According to GGA-PBEsol, Ag substituting for Al in θ-CuAl2 (remark: not checked against measurements) has a relaxation volume of 0.9 Å³, a slope of the formation energy with tensile biaxial strain in the (001) plane of -48 meV/% and a slope of the formation energy with tensile strain under uniaxial stress along [100] of -16 meV/%.

According to r²SCAN, Mo on Ta's site in B-Ta2O5 (C2/c) has a Bader charge of the Mo atom (defect charge +1) of 2.90 e, a Bader charge of the Mo atom (defect charge 0) of 2.66 e, a Bader charge of the Mo atom (defect charge -1) of 2.41 e, a Bader charge of the Mo atom (defect charge -2) of 2.13 e and a Bader charge of the Mo atom (defect charge -3) of 2.01 e.

At the PBEsol ΔSCF on r²SCAN+rVV10 geometries level, a surface O atom (bonded to H and Si, and to Ti of the adsorbate; 0.1 Å above the adsorbate-free surface's top heavy atom; one of 2 alike) beside intact adsorbed TiF4 on hydroxylated α-cristobalite SiO2(101) (single silanols, 4.9 OH/nm²) (coverage 0.61 per nm²) (remark: its lab check passed, but had no case like this) shows a core-level O 1s binding energy (from the vacuum level of the adsorbate-free surface, calibrated to one measured line) of 539.39 eV and a core-level O 1s binding-energy shift (relative to the substrate's own line) of 1.45 eV.

According to HSE, a nitrogen–silicon divacancy in sinoite (Si2N2O) (charge +1, spin 1, about C1 symmetry, nucleus: N with 1 N at 1.40 Å and 2 Si at 1.87 to 1.93 Å, 3.67 Å from the atom with the most spin) has an isotropic ¹⁴N hyperfine coupling a of 9.86 MHz, an axial ¹⁴N hyperfine coupling b (A∥ = a + 2b) of 10.9 MHz, a quadrupole coupling eQVzz/h of ¹⁴N of 4.08 MHz, a field-gradient asymmetry η of 0.63, a net spin on the atom (in its Voronoi cell) of 0.410 electrons and a net s spin on the atom (in its PAW sphere) of 0.012 electrons.

At the transition-state theory on r²SCAN+rVV10 level, the reaction Si-O + H2O → Si-OH + H-O of one molecule with one Si-O bond in Al2SiO5 (amorphous) (at one 1.61 Å bond picked for a low product, with the attacked Si bonded to 4 O, and the leaving O to 1 Si and 1 Al at an angle of 113° to the bond) (remark: not checked against measurements; a learned potential made the glass; other bonds change too; the search is unsure in glasses with a metal; the highest of 2 saddles; a higher saddle may lie on the way; no tunnelling or back reaction) shows a log10 of the rate per bond in s⁻¹ (in equilibrium with the gas at 1 bar, 400 °C) of -1.0 and a log10 of the rate per bond in s⁻¹ (in equilibrium with the gas at 1 bar, 900 °C) of 3.9.

According to r²SCAN+rVV10 on rev-vdW-DF2 geometries, Ga/1H-TaS2 monolayer with one upper-face S monovacancy (one Ga atom, no substrate) (remark: this method missed its lab check; noisy, as this method makes the sheet falsely magnetic) has an energy relative to the free atom (at the transition state for passing through) of 0.75 eV and an energy relative to an adatom on the pristine sheet (at the transition state for passing through) of 3.81 eV.

At the PBEsol on r²SCAN geometries level, an added Ni atom in a-CaMgSi2O6 (charge +3, Fermi level at mid-gap, mean over cells' lowest sites) (remark: not checked against measurements; a learned potential made the glass; charge or spin leaves the guest in some cells) shows a solution energy (against bulk Ni) of 4.84 eV and a solution energy (against a free Ni atom) of -0.62 eV.

At the LC-ωPBE-D3(BJ)/SMD//B3LYP-D4 with no outer waters level, the aqueous conversion of [TiO(C2H5NO2)(H2O)4]²⁺ (distorted octahedral, singlet, ligand bound by 1 carboxyl O, protonated at amine N) to [Ti(C2H6NO2)(OH)3(H2O)2]²⁺ (octahedral, singlet, ligand bound by 1 carboxyl O, protonated at amine N and carboxyl O) (balanced by liquid water; ligand, in any protonation state: glycinate) (remark: not checked against measurements) shows a standard Gibbs energy change at 25 °C of 5.4 kJ/mol.

At the ωB97X-D3(BJ) level, gaseous PtOBr⁺ (triplet, cation of: bromooxoplatinum) shows a harmonic wavenumber (mode 1 of 3 in ascending order) of 125 cm-1, a harmonic wavenumber (mode 2 of 3 in ascending order) of 307 cm-1 and a harmonic wavenumber (mode 3 of 3 in ascending order) of 916 cm-1.

At the ωB97M-V//ωB97X-D3(BJ) level, gaseous HfCl(NMe2)3 (name: chlorotris(dimethylamido)hafnium) (remark: the ion is at best metastable) shows a Hf 5d share of the extra electron's orbital in the relaxed anion of 61 %, a Hf 6s share of the extra electron's orbital in the relaxed anion of 23 %, a share of the extra electron's orbital in the relaxed anion that lies outside the free atoms' occupied shells of 5 % and a root-mean-square radius of the extra electron's orbital in the relaxed anion of 2.0 Å.

According to DLPNO-CCSD(T)/CBS//B3LYP-D4 plus ωB97M-V/SMD solvation with no outer waters and a literature proton hydration energy, the solution-phase equilibrium [TaF(OH)5]⁻ ⇄ [TaOF(OH)4]²⁻ + H⁺ (solvent: water) (remark: the same calculation in ωB97M-V/SMD missed its lab check; the method's mean absolute error on like measurements is 4.4 log units) has a pKa at 25 °C of 10.8.

At the r²SCAN on r²SCAN+rVV10 geometries level, the reaction Si-Si + H2O → Si-OH + H-Si of one molecule with one Si-Si bond in a-SiC:H with 42 at.% H (modeled as Si40C44H60) (at one 2.39 Å bond picked for a low transition state, with the attacked Si bonded to 2 C and 2 Si, and the leaving Si to 1 H, 2 C and 1 Si at angles of 98°, 116° and 116° to the bond) (remark: not checked against measurements; the glass is a bond-switching model) shows an energy of the molecule beside the bond before it reacts (relative to the free gas and the empty glass) of 0.00 eV.

At the HSE06 on r²SCAN geometries level, a Zn atom (bonded to 4 O at 1.91 to 2.05 Å) in non-crystalline In-Zn oxide of metal composition In:Zn = 1:3 (defect-free, quenched sample 1) (remark: such values missed their lab check; a learned potential made the glass) shows a quadrupole coupling C_Q of ⁶⁷Zn of 22.0 MHz.

According to optB88-vdW//rev-vdW-DF2, acac(ads) → CH3C(O)CC(CH3)O(ads) + H(ads) on RhAl(110) with mixed Al/Rh termination (acac: acetylacetonate) (remark: the same calculation in rev-vdW-DF2 missed its lab check) has an activation barrier from the adsorbed reactant of 0.45 eV.

According to r²SCAN, layered hexagonal (held flat) ZnO with Mg on 4.17% of the cation sites (stress-free, one quasi-random Zn46Mg2O48 cell) (remark: not checked against measurements) has a lattice constant a of 3.422 Å and a lattice constant c of 4.458 Å.

According to r²SCAN ΔSCF on r²SCAN+rVV10 geometries, an O atom (in C3H7O; bonded to C, and to Si of the surface) of reacted acetone (turned into C3H7O (with H from the slab, on Si)) on OH/H-terminated Si(100)-(2×1) (one of each per dimer, all OH on the same side of the dimer row) (coverage 0.85 per nm²) (remark: other products may be lower) has a core-level O 1s binding energy (from the vacuum level of the adsorbate-free surface, calibrated to one measured line) of 535.81 eV.